- aqueous [Ba(OH)(H₂O)₇]⁺ ion, dodecahedral, singlet: ωB97M-V/SMD//B3LYP-D4 with no outer waters IAO net charge q(Ba) 1.84 e, mean net charge per inner-sphere water molecule in the intrinsic atomic orbital basis 0.00 e, OH ligand charge (IAO) -0.82 e, highest IAO charge on any H atom 0.423 e